Simulation summary

r2SCAN+rVV10 gives the reaction H(surface) + 1/2 I2(g) → I(surface) + 1/2 H2(g) on Si0.5Ge0.5(100)-(2×1), with one H on each dimer atom, after replacing 6.5 H per nm² by I (1.23 nm² cell) (remark: this method missed its lab check on metals; one random arrangement of the alloy) a mean reaction energy (from zero up to this coverage) of -0.90 eV.

HSE06//r2SCAN+rVV10 predicts that the reaction OH(surface) + HCl(g) → Cl(surface) + H2O(g) on Cl-substituted hydroxylated hexagonal La2O3(0001) (rearranged OH termination, 5.0 OH replaced per nm²) (in-plane supercell area: 1.20 nm2) (remark: not checked against measurements; a rebuilt layer, which a real surface needn't reach) has a mean reaction energy (from zero up to this coverage) of -0.93 eV and a mean reaction energy (from 2.5 per nm² up to this coverage) of -0.78 eV.